Calculated properties

rev-vdW-DF2 run on reaction Al(N(CH3)2)(Cp)* → Al(Cp)* + N(CH3)2* on Al/Cu-terminated θ-CuAl2(101) (remark: this method missed its lab check) finished: activation barrier from the adsorbed reactant = 0.42 eV